r2SCAN + Landauer transport gives C at the Σ11 (332)[1-10] symmetric tilt grain boundary in fcc Cu (interstitial, 0.83 solute atoms/nm²) (remark: this method missed its lab check on pure metals' clean boundaries; may not be converged) a change in specific resistance relative to the clean grain boundary of 0.065 fΩ m², a RA of 0.247 fΩ m², a mean electron reflectivity of 21.7 % and a Landauer–Büttiker conductance per unit area of 0.8774 ×10¹⁵ S/m².